With PBEsol, we obtain for rhombohedral Cd2InN (space group R-3m) a softest optical mode frequency at q = 0 (negative if unstable) of 40.37 1/cm, a phonon-limited basal-plane resistivity at 300 K of 34.28 micro-ohm cm, a phonon-limited resistivity along the c axis at 300 K of 60.04 micro-ohm cm, an electron-phonon coupling parameter of 0.876 and an electronic MFP λ_e (T = 300 K) of 4.501 nm.

Calculations on ZnPb4Se2Te3 (space group I-4m2) with r2SCAN yield a softest optical mode frequency at q = 0 (negative if unstable) of -31.83 1/cm.

With PBEsol, we obtain for orthorhombic tin dioxide (space group Pbca) (+1.5% biaxial strain in (001), no Poisson relaxation) a softest optical mode frequency at q = 0 (negative if unstable) of 69.71 1/cm.

Calculations on anatase (titanium dioxide) (uniaxial ε_[100] = +1.5%, ε_⊥ = 0) with PBEsol yield a softest optical mode frequency at q = 0 (negative if unstable) of 102.7 1/cm, an average high-frequency dielectric constant of 6.684 and a zero-frequency electronic refractive index (directional average) of 2.585. Experiment gives unstrained TiO2 (anatase, I41/amd) an electronic permittivity of 6.25 (at 600 nm) and a refractive index of 2.55 (in air).